Relaxed structures from a DFT study of Zn on S's site in free-standing monolayer 2H-MoS2

They can include metastable forms and reference structures, such as a clean host or a free molecule. Learned potentials proposed many of the starting structures, and made any amorphous part.

A slab (Mo36S71Zn, charge +1, net moment 1 μB), relaxed in HSE06:
108
Lattice="18.902 0 0 -9.451 16.3696 0 0 0 19" pbc="T T F"
S 1.597 4.575 7.736
S 7.862 15.428 7.737
S 0.009 1.814 7.764
S 3.17 1.821 7.762
S 6.305 1.825 7.81
S 9.458 1.824 7.818
S 12.613 1.828 7.816
S 15.768 1.843 7.785
S -1.588 4.52 7.785
S 4.74 4.548 7.799
S 7.888 4.546 7.814
S 11.037 4.546 7.823
S 14.184 4.543 7.826
S -3.153 7.26 7.817
S -0.004 7.277 7.793
S 3.161 7.285 7.788
S 6.312 7.273 7.803
S 9.462 7.269 7.816
S 12.607 7.267 7.823
S -4.726 9.995 7.818
S -1.581 10.002 7.806
S 1.574 10.006 7.794
S 4.729 10.002 7.796
S 7.883 9.995 7.803
S 11.033 9.994 7.814
S -6.304 12.725 7.81
S -3.156 12.731 7.811
S -0.005 12.735 7.805
S 3.147 12.732 7.794
S 6.298 12.718 7.788
S 9.458 12.718 7.799
S -7.869 15.442 7.763
S -4.73 15.462 7.81
S -1.577 15.465 7.811
S 1.574 15.466 7.806
S 4.722 15.462 7.793
Mo 3.123 0.015 9.332
Mo 15.778 0.003 9.32
Mo -1.536 2.705 9.319
Mo 4.719 2.733 9.347
Mo 1.584 2.781 9.26
Mo 0.01 5.432 9.32
Mo 3.153 5.463 9.332
Mo 1.58 8.183 9.338
Mo 4.73 8.185 9.345
Mo 0 10.911 9.349
Mo 3.152 10.912 9.343
Mo 6.303 10.909 9.345
Mo 1.577 13.642 9.348
Mo 4.73 13.638 9.338
Mo 7.871 13.635 9.332
Mo 11.018 13.644 9.348
Mo 9.41 16.336 9.261
Mo 6.295 0.006 9.357
Mo 9.452 0.001 9.36
Mo 12.608 0.002 9.352
Mo 7.877 2.73 9.364
Mo 11.036 2.728 9.369
Mo 14.199 2.724 9.368
Mo -3.136 5.439 9.368
Mo 6.308 5.458 9.354
Mo 9.458 5.454 9.368
Mo 12.61 5.451 9.375
Mo -4.72 8.176 9.369
Mo -1.574 8.178 9.352
Mo 7.881 8.182 9.356
Mo 11.032 8.18 9.368
Mo -3.151 10.911 9.36
Mo 9.453 10.906 9.354
Mo 12.6 10.911 9.364
Mo -4.734 13.643 9.357
Mo -1.579 13.644 9.356
S 3.096 1.832 10.878
S 6.29 1.823 10.905
S 9.454 1.817 10.912
S 12.616 1.81 10.911
S 15.812 1.795 10.885
S -1.524 4.506 10.885
S 1.568 4.542 10.872
S 7.876 4.548 10.911
S 11.031 4.543 10.92
S 14.189 4.54 10.921
S 4.723 4.555 10.891
S -3.135 7.266 10.911
S 0.009 7.256 10.879
S 3.152 7.275 10.888
S 6.301 7.277 10.901
S 9.452 7.275 10.913
S 12.607 7.273 10.92
S -4.723 10.002 10.912
S -1.569 9.999 10.901
S 1.578 9.999 10.891
S 4.726 10.003 10.892
S 7.874 10.002 10.901
S 11.025 10.003 10.911
S -6.31 12.739 10.905
S -3.154 12.735 10.906
S 0.002 12.73 10.897
S 3.156 12.732 10.89
S 6.301 12.73 10.888
S 9.443 12.73 10.891
S -7.914 15.501 10.878
S -4.748 15.473 10.89
S -1.58 15.462 10.906
S 1.582 15.457 10.901
S 4.747 15.462 10.879
S 7.876 15.469 10.873
Zn 0.232 1.686 11.264

A slab (Mo36S71Zn, net moment 2 μB), relaxed in HSE06:
108
Lattice="18.902 0 0 -9.451 16.3696 0 0 0 19" pbc="T T F"
S -0.002 1.817 7.826
S 3.176 1.812 7.8
S 6.306 1.818 7.845
S 12.591 1.818 7.845
S 15.721 1.811 7.801
S 4.728 4.549 7.846
S 14.169 4.549 7.846
S -1.586 4.573 7.8
S 1.582 4.572 7.8
S -3.157 7.28 7.845
S -0.002 7.281 7.842
S 3.153 7.28 7.845
S -1.578 10.005 7.849
S 1.574 10.006 7.849
S -6.3 12.723 7.845
S -3.15 12.729 7.849
S 3.146 12.729 7.849
S 6.295 12.724 7.845
S 9.449 12.725 7.846
S -7.859 15.438 7.8
S 7.854 15.438 7.801
S -4.721 15.455 7.843
S -1.574 15.458 7.849
S 1.57 15.458 7.849
S 4.717 15.455 7.843
S 9.449 1.818 7.853
S 7.876 4.547 7.853
S 11.022 4.547 7.853
S 6.3 7.275 7.853
S 9.449 7.274 7.856
S 12.597 7.275 7.853
S -4.728 10.002 7.853
S 4.724 10.002 7.853
S 7.873 10 7.853
S 11.024 10 7.853
S -0.002 12.731 7.851
Mo 1.606 2.746 9.315
Mo 17.291 2.746 9.315
Mo 9.448 16.33 9.315
Mo 3.139 0.004 9.371
Mo 6.3 0 9.393
Mo 12.598 0 9.393
Mo 15.759 0.004 9.372
Mo 4.723 2.723 9.384
Mo 7.873 2.727 9.4
Mo 11.024 2.727 9.4
Mo 14.174 2.723 9.385
Mo -0.002 5.444 9.371
Mo -3.149 5.457 9.385
Mo 3.145 5.457 9.384
Mo 6.299 5.456 9.398
Mo 9.449 5.455 9.402
Mo 12.598 5.456 9.399
Mo -1.579 8.184 9.393
Mo 1.575 8.184 9.393
Mo 4.723 8.183 9.399
Mo 7.873 8.184 9.402
Mo 11.024 8.184 9.403
Mo 14.175 8.183 9.4
Mo -3.152 10.912 9.399
Mo -0.002 10.911 9.398
Mo 3.148 10.912 9.399
Mo 6.299 10.912 9.4
Mo 9.449 10.911 9.399
Mo 12.599 10.912 9.4
Mo -7.875 13.642 9.385
Mo -4.728 13.638 9.393
Mo -1.578 13.64 9.398
Mo 1.574 13.64 9.398
Mo 4.724 13.638 9.393
Mo 7.871 13.642 9.385
Mo -0.002 16.368 9.399
S 3.118 1.816 10.92
S 6.292 1.817 10.941
S 9.449 1.817 10.947
S 12.606 1.817 10.942
S 15.779 1.816 10.92
S -1.561 4.521 10.919
S 1.557 4.521 10.919
S 4.718 4.543 10.934
S 7.871 4.545 10.948
S 11.026 4.545 10.948
S 14.18 4.543 10.935
S -3.148 7.269 10.941
S -0.002 7.262 10.928
S 3.144 7.268 10.941
S 6.297 7.273 10.948
S 12.601 7.273 10.948
S -4.727 10.003 10.947
S -1.576 10 10.945
S 1.572 10 10.945
S 4.723 10.003 10.947
S 7.874 10.004 10.949
S 11.024 10.004 10.949
S -6.305 12.737 10.942
S -3.154 12.733 10.945
S -0.002 12.731 10.945
S 3.15 12.733 10.945
S 6.301 12.737 10.942
S 9.449 12.737 10.935
S -7.892 15.486 10.919
S -4.739 15.465 10.928
S -1.58 15.46 10.945
S 1.576 15.46 10.945
S 4.734 15.465 10.929
S 7.887 15.485 10.92
S 9.449 7.274 10.95
Zn -0.003 1.817 11.2

A slab (Mo36S71Zn, charge +2), relaxed in rev-vdW-DF2:
108
Lattice="19.0201 0 0 -9.5101 16.4719 0 0 0 19" pbc="T T F"
S 0.006 1.827 7.69
S 6.344 1.837 7.729
S 9.517 1.833 7.732
S 12.689 1.837 7.731
S 3.176 1.852 7.69
S 15.856 1.852 7.689
S -1.601 4.56 7.69
S 1.613 4.56 7.691
S 4.766 4.576 7.734
S 7.933 4.576 7.733
S 11.1 4.576 7.734
S 14.266 4.575 7.735
S -3.171 7.31 7.731
S 0.006 7.306 7.727
S 3.184 7.31 7.73
S 6.35 7.317 7.734
S 9.516 7.317 7.735
S 12.682 7.317 7.734
S -4.754 10.059 7.732
S -1.583 10.057 7.727
S 1.595 10.057 7.727
S 4.767 10.059 7.733
S 7.933 10.059 7.734
S 11.099 10.059 7.733
S -6.344 12.805 7.729
S -3.171 12.807 7.726
S 0.006 12.808 7.726
S 3.183 12.807 7.727
S 6.356 12.805 7.73
S 9.515 12.802 7.734
S -7.941 15.541 7.69
S 7.953 15.54 7.69
S -4.759 15.559 7.727
S -1.582 15.559 7.726
S 1.594 15.559 7.727
S 4.771 15.559 7.727
Mo 0.006 0.005 9.241
Mo -1.571 2.737 9.239
Mo 1.583 2.738 9.241
Mo 3.134 0.021 9.268
Mo 6.339 0.005 9.294
Mo 9.516 0 9.296
Mo 12.694 0.005 9.295
Mo 15.898 0.021 9.269
Mo 4.752 2.745 9.3
Mo 7.929 2.746 9.302
Mo 11.104 2.746 9.303
Mo 14.281 2.744 9.302
Mo 0.006 5.438 9.269
Mo -3.161 5.477 9.302
Mo 3.174 5.478 9.301
Mo 6.351 5.489 9.305
Mo 9.516 5.488 9.305
Mo 12.682 5.489 9.305
Mo -4.751 8.228 9.303
Mo -1.582 8.222 9.295
Mo 1.595 8.222 9.295
Mo 4.764 8.228 9.303
Mo 7.933 8.232 9.305
Mo 11.1 8.232 9.305
Mo -6.339 10.978 9.302
Mo -3.167 10.976 9.296
Mo 0.006 10.972 9.293
Mo 3.18 10.976 9.297
Mo 6.351 10.978 9.303
Mo 9.516 10.973 9.305
Mo -7.926 13.73 9.3
Mo -4.76 13.725 9.294
Mo -1.583 13.726 9.292
Mo 1.596 13.726 9.293
Mo 4.772 13.725 9.295
Mo 7.938 13.729 9.301
S 3.136 1.824 10.846
S 15.899 1.824 10.847
S -1.555 4.536 10.847
S 1.568 4.539 10.847
S 0.006 7.284 10.847
S -7.937 15.59 10.846
S -4.777 15.57 10.846
S 4.79 15.57 10.847
S 7.948 15.59 10.847
S 6.341 1.827 10.867
S 9.516 1.827 10.869
S 12.691 1.827 10.868
S 4.767 4.574 10.869
S 7.933 4.572 10.875
S 11.099 4.572 10.876
S 14.266 4.575 10.87
S -3.161 7.313 10.869
S 3.174 7.313 10.869
S 6.348 7.318 10.875
S 9.516 7.317 10.876
S 12.685 7.318 10.876
S -4.749 10.063 10.869
S -1.578 10.056 10.862
S 1.59 10.056 10.862
S 4.762 10.062 10.869
S 7.931 10.061 10.875
S 11.102 10.061 10.875
S -6.337 12.812 10.867
S -3.169 12.812 10.861
S 0.006 12.808 10.858
S 3.181 12.812 10.862
S 6.349 12.812 10.869
S 9.517 12.802 10.869
S -1.585 15.555 10.861
S 1.597 15.555 10.862
Zn -0.005 1.833 11.311

A slab (Mo36S71Zn, charge +1, net moment 1 μB), relaxed in rev-vdW-DF2:
108
Lattice="19.0201 0 0 -9.5101 16.4719 0 0 0 19" pbc="T T F"
S -1.606 4.601 7.736
S -7.914 15.527 7.736
S -0.008 1.826 7.775
S 6.329 1.84 7.808
S 9.505 1.835 7.809
S 12.678 1.837 7.801
S 15.838 1.838 7.76
S 3.156 1.852 7.779
S 1.596 4.552 7.78
S 4.748 4.571 7.817
S 7.916 4.575 7.812
S 11.085 4.575 7.804
S 14.253 4.578 7.792
S -3.179 7.331 7.783
S 0.004 7.321 7.789
S 3.173 7.307 7.809
S 6.335 7.313 7.812
S 9.501 7.316 7.805
S 12.671 7.32 7.794
S -4.757 10.065 7.789
S -1.582 10.069 7.788
S 1.592 10.064 7.799
S 4.757 10.059 7.809
S 7.92 10.058 7.804
S 11.09 10.059 7.794
S -6.336 12.799 7.783
S -3.166 12.812 7.788
S 0.007 12.815 7.797
S 3.178 12.812 7.804
S 6.346 12.807 7.802
S 9.506 12.801 7.793
S 7.927 15.544 7.762
S -4.753 15.56 7.789
S -1.583 15.564 7.799
S 1.59 15.563 7.803
S 4.766 15.563 7.805
Mo 3.143 0.004 9.337
Mo 15.884 0.02 9.35
Mo 1.553 2.725 9.339
Mo -1.595 2.802 9.289
Mo -3.173 5.499 9.348
Mo -0.011 5.465 9.337
Mo -7.919 13.721 9.349
Mo -9.464 16.437 9.29
Mo 6.335 0.003 9.365
Mo 9.511 0.003 9.372
Mo 12.688 0.008 9.37
Mo 4.736 2.741 9.381
Mo 7.917 2.746 9.38
Mo 11.095 2.748 9.375
Mo 14.271 2.751 9.361
Mo 3.157 5.476 9.382
Mo 6.334 5.487 9.385
Mo 9.504 5.489 9.377
Mo 12.674 5.494 9.365
Mo -1.59 8.234 9.353
Mo 1.585 8.23 9.366
Mo 4.752 8.228 9.38
Mo 7.921 8.232 9.377
Mo 11.091 8.234 9.367
Mo 14.261 8.237 9.358
Mo -3.17 10.981 9.356
Mo 0.001 10.98 9.361
Mo 3.173 10.981 9.372
Mo 6.343 10.98 9.375
Mo 9.51 10.975 9.366
Mo 12.678 10.978 9.358
Mo -4.759 13.723 9.353
Mo -1.585 13.729 9.361
Mo 1.591 13.73 9.369
Mo 4.766 13.73 9.37
Mo 7.934 13.73 9.362
S 3.118 1.808 10.923
S 6.329 1.823 10.943
S 9.509 1.83 10.943
S 12.69 1.836 10.938
S 15.9 1.847 10.913
S 1.54 4.54 10.922
S -1.58 4.577 10.913
S 11.095 4.578 10.942
S 14.265 4.584 10.924
S -3.172 7.323 10.923
S -0.007 7.302 10.914
S 3.158 7.315 10.944
S 9.51 7.321 10.943
S 12.68 7.324 10.933
S -4.755 10.067 10.926
S -1.586 10.063 10.925
S 1.581 10.063 10.934
S 4.754 10.066 10.943
S 7.927 10.065 10.942
S 11.097 10.065 10.933
S -6.339 12.809 10.923
S -3.174 12.812 10.924
S 0 12.811 10.93
S 3.176 12.816 10.938
S 6.35 12.818 10.938
S 9.518 12.808 10.925
S -7.921 15.561 10.914
S -4.774 15.56 10.914
S -1.59 15.555 10.934
S 1.592 15.56 10.938
S 4.781 15.572 10.924
S 7.965 15.593 10.913
S 4.746 4.57 10.951
S 7.922 4.573 10.95
S 6.337 7.32 10.95
Zn -0.155 1.745 11.264

A slab (Mo36S71Zn, net moment 2 μB), relaxed in rev-vdW-DF2:
108
Lattice="19.0201 0 0 -9.5101 16.4719 0 0 0 19" pbc="T T F"
S 0 1.83 7.836
S 3.191 1.828 7.793
S 6.346 1.831 7.83
S 9.51 1.831 7.836
S 12.675 1.831 7.83
S 15.829 1.828 7.794
S -1.594 4.595 7.794
S 1.594 4.595 7.793
S 4.759 4.578 7.832
S 7.927 4.576 7.837
S 11.094 4.576 7.837
S 14.262 4.578 7.832
S -3.174 7.325 7.83
S 0 7.324 7.829
S 3.174 7.325 7.83
S 6.342 7.322 7.837
S 9.51 7.321 7.839
S 12.679 7.322 7.837
S -4.756 10.066 7.837
S -1.586 10.068 7.832
S 1.586 10.068 7.832
S 4.756 10.066 7.836
S 7.925 10.065 7.837
S 11.095 10.065 7.837
S -6.338 12.806 7.831
S -3.169 12.81 7.832
S 0 12.811 7.834
S 3.169 12.81 7.832
S 6.338 12.806 7.83
S 9.51 12.808 7.833
S -7.913 15.54 7.794
S 7.913 15.539 7.794
S -4.752 15.555 7.829
S -1.583 15.556 7.832
S 1.583 15.557 7.832
S 4.752 15.555 7.829
Mo 1.62 2.764 9.339
Mo 17.401 2.765 9.339
Mo 9.51 16.432 9.339
Mo 3.159 0.007 9.381
Mo 6.341 0.001 9.397
Mo 9.51 -0.001 9.402
Mo 12.679 0.001 9.398
Mo 15.862 0.006 9.381
Mo 4.755 2.742 9.392
Mo 7.924 2.745 9.404
Mo 11.096 2.745 9.404
Mo 14.265 2.741 9.393
Mo -3.167 5.493 9.393
Mo 0 5.477 9.381
Mo 3.167 5.493 9.392
Mo 6.341 5.491 9.403
Mo 9.51 5.49 9.406
Mo 12.679 5.491 9.403
Mo -4.755 8.235 9.404
Mo -1.587 8.236 9.398
Mo 1.587 8.236 9.398
Mo 4.755 8.235 9.404
Mo 7.925 8.236 9.406
Mo 11.095 8.236 9.406
Mo -6.34 10.982 9.404
Mo -3.169 10.981 9.402
Mo 0 10.981 9.401
Mo 3.17 10.982 9.402
Mo 6.34 10.982 9.404
Mo 9.51 10.98 9.403
Mo -7.922 13.729 9.393
Mo -4.755 13.725 9.398
Mo -1.585 13.727 9.401
Mo 1.586 13.727 9.401
Mo 4.756 13.725 9.398
Mo 7.922 13.728 9.393
S 3.145 1.827 10.952
S 6.335 1.829 10.967
S 9.51 1.829 10.971
S 12.685 1.829 10.967
S 15.875 1.827 10.952
S -1.57 4.555 10.952
S 1.57 4.555 10.952
S 4.751 4.573 10.961
S 7.924 4.574 10.972
S 11.097 4.574 10.972
S 14.269 4.573 10.962
S -3.166 7.317 10.968
S 0 7.309 10.955
S 3.166 7.317 10.967
S 6.339 7.32 10.973
S 9.51 7.321 10.974
S 12.682 7.32 10.973
S -4.754 10.067 10.971
S -1.584 10.064 10.969
S 1.584 10.064 10.969
S 4.754 10.067 10.971
S 7.925 10.068 10.973
S 11.095 10.068 10.973
S -6.341 12.817 10.968
S -3.171 12.813 10.969
S 0 12.811 10.968
S 3.171 12.813 10.969
S 6.341 12.817 10.968
S 9.51 12.816 10.962
S -7.935 15.581 10.952
S -4.765 15.563 10.955
S -1.587 15.557 10.968
S 1.587 15.557 10.968
S 4.765 15.563 10.955
S 7.935 15.58 10.952
Zn 0.001 1.832 11.207

A slab (Mo36S71Zn, charge -1, net moment 1 μB), relaxed in rev-vdW-DF2:
108
Lattice="19.0201 0 0 -9.5101 16.4719 0 0 0 19" pbc="T T F"
S 3.217 1.817 7.837
S 15.808 1.814 7.83
S 1.595 4.615 7.843
S 7.895 15.536 7.833
S 0.004 1.835 7.898
S 6.359 1.827 7.87
S 9.513 1.827 7.879
S 12.667 1.826 7.872
S -1.581 4.585 7.857
S 4.768 4.583 7.869
S 7.935 4.578 7.88
S 11.099 4.577 7.884
S 14.268 4.576 7.882
S -3.169 7.32 7.886
S 0 7.322 7.88
S 3.176 7.336 7.873
S 6.347 7.329 7.881
S 9.517 7.326 7.888
S 12.684 7.324 7.891
S -4.755 10.067 7.893
S -1.588 10.065 7.887
S 1.581 10.067 7.88
S 4.755 10.07 7.882
S 7.929 10.072 7.886
S 11.098 10.072 7.892
S -6.34 12.814 7.886
S -3.171 12.807 7.886
S -0.006 12.806 7.881
S 3.159 12.804 7.875
S 6.333 12.806 7.875
S 9.511 12.818 7.885
S -1.583 15.55 7.878
S 1.574 15.549 7.874
S 4.732 15.544 7.862
S -7.914 15.558 7.855
S -4.749 15.553 7.876
Mo 3.18 0.017 9.433
Mo 4.774 2.742 9.427
Mo 7.932 2.744 9.445
Mo 11.094 2.742 9.447
Mo 14.256 2.731 9.435
Mo 17.366 2.719 9.386
Mo 1.667 2.779 9.377
Mo -3.161 5.486 9.443
Mo 0.015 5.484 9.437
Mo 3.177 5.504 9.429
Mo 6.348 5.495 9.442
Mo 1.587 8.239 9.446
Mo 4.757 8.241 9.448
Mo 3.165 10.981 9.448
Mo 6.338 10.985 9.45
Mo -7.923 13.741 9.444
Mo 1.579 13.722 9.446
Mo 4.743 13.72 9.439
Mo 7.911 13.733 9.439
Mo 9.464 16.436 9.388
Mo -3.163 16.47 9.442
Mo -0.002 16.467 9.446
Mo 3.157 16.465 9.437
Mo 6.322 16.467 9.418
Mo 9.515 5.492 9.451
Mo 12.684 5.488 9.452
Mo -4.75 8.235 9.459
Mo -1.583 8.235 9.452
Mo 7.928 8.242 9.452
Mo 11.099 8.24 9.458
Mo -6.339 10.988 9.459
Mo -3.168 10.981 9.457
Mo -0.002 10.98 9.452
Mo 9.51 10.989 9.454
Mo -4.753 13.728 9.451
Mo -1.586 13.724 9.45
S 3.17 1.841 11
S 6.343 1.829 11.009
S 9.511 1.826 11.014
S 12.679 1.82 11.009
S 15.854 1.803 11.005
S -1.565 4.525 10.992
S 1.596 4.558 10.998
S 4.758 4.575 10.996
S 7.927 4.575 11.013
S 11.099 4.571 11.017
S 14.275 4.563 11.007
S -3.16 7.309 11.02
S 0.005 7.31 11.009
S 3.171 7.32 11.011
S 6.341 7.322 11.014
S 9.512 7.322 11.02
S 12.685 7.317 11.023
S -4.753 10.067 11.025
S -1.583 10.063 11.023
S 1.584 10.064 11.018
S 4.753 10.069 11.016
S 7.924 10.074 11.019
S 11.094 10.074 11.024
S -6.344 12.828 11.02
S -3.17 12.814 11.022
S -0.001 12.81 11.018
S 3.165 12.81 11.014
S 6.333 12.82 11.012
S 9.505 12.831 11.01
S -7.951 15.607 10.991
S -4.757 15.565 11.006
S -1.586 15.556 11.016
S 1.581 15.552 11.012
S 4.747 15.554 10.997
S 7.907 15.586 11.003
Zn 0.049 1.877 11.17

A slab (Mo36S71Zn, charge -2), relaxed in rev-vdW-DF2:
108
Lattice="19.0201 0 0 -9.5101 16.4719 0 0 0 19" pbc="T T F"
S 0 1.83 7.943
S 3.208 1.807 7.876
S 6.352 1.824 7.909
S 9.51 1.826 7.917
S 12.668 1.824 7.907
S 15.813 1.807 7.874
S -1.584 4.621 7.874
S 1.584 4.62 7.876
S 4.755 4.576 7.911
S 7.925 4.573 7.919
S 11.094 4.573 7.918
S 14.264 4.576 7.908
S -3.171 7.335 7.907
S 0 7.342 7.899
S 3.17 7.334 7.908
S 6.338 7.323 7.919
S 9.51 7.321 7.922
S 12.681 7.323 7.918
S -4.752 10.069 7.917
S -1.584 10.076 7.912
S 1.583 10.075 7.912
S 4.751 10.068 7.917
S 7.922 10.067 7.919
S 11.097 10.067 7.919
S -6.329 12.805 7.908
S -3.162 12.809 7.912
S 0 12.812 7.913
S 3.161 12.808 7.912
S 6.329 12.804 7.908
S 9.51 12.811 7.91
S -7.886 15.537 7.876
S -4.737 15.546 7.901
S 4.736 15.546 7.899
S 7.886 15.535 7.875
S -1.578 15.551 7.912
S 1.577 15.551 7.912
Mo 1.653 2.783 9.41
Mo 17.368 2.785 9.409
Mo 9.508 16.394 9.41
Mo 4.763 2.732 9.466
Mo 7.926 2.74 9.484
Mo 11.094 2.74 9.483
Mo 14.257 2.732 9.464
Mo -3.163 5.505 9.464
Mo -0.001 5.513 9.461
Mo 3.162 5.504 9.465
Mo 6.337 5.489 9.48
Mo 9.51 5.488 9.487
Mo 12.682 5.489 9.479
Mo -4.751 8.24 9.483
Mo -1.583 8.249 9.476
Mo 1.583 8.249 9.476
Mo 4.751 8.24 9.484
Mo 7.923 8.237 9.487
Mo 11.097 8.237 9.486
Mo -6.335 10.983 9.484
Mo -3.165 10.984 9.483
Mo 0 10.986 9.482
Mo 3.165 10.984 9.483
Mo 6.334 10.983 9.484
Mo 9.51 10.984 9.48
Mo -7.91 13.726 9.466
Mo -4.743 13.722 9.477
Mo -1.581 13.724 9.483
Mo 1.581 13.724 9.482
Mo 4.743 13.722 9.476
Mo 7.909 13.726 9.465
Mo -6.32 16.461 9.463
Mo -3.16 16.464 9.477
Mo 0 16.466 9.483
Mo 3.16 16.464 9.476
Mo 6.321 16.46 9.461
S 3.146 1.825 11.029
S 6.336 1.822 11.046
S 12.685 1.822 11.044
S 15.874 1.825 11.026
S -1.569 4.558 11.027
S 1.567 4.557 11.027
S 4.741 4.568 11.031
S 7.92 4.572 11.05
S 11.1 4.572 11.049
S 14.279 4.567 11.029
S -3.16 7.321 11.045
S -0.001 7.326 11.038
S 3.16 7.321 11.046
S 6.334 7.319 11.05
S 12.686 7.318 11.049
S 7.924 10.072 11.05
S 11.096 10.072 11.05
S -6.335 12.82 11.046
S 6.334 12.82 11.045
S 9.51 12.827 11.031
S -7.933 15.581 11.028
S -4.75 15.554 11.039
S 4.75 15.554 11.037
S 7.932 15.58 11.028
Zn -0.001 1.831 11.126
S 9.511 1.825 11.051
S 9.51 7.321 11.052
S -4.751 10.069 11.051
S -1.583 10.069 11.05
S 1.583 10.069 11.051
S 4.75 10.069 11.051
S -3.166 12.812 11.051
S 0 12.811 11.052
S 3.166 12.812 11.05
S -1.583 15.553 11.051
S 1.584 15.553 11.05
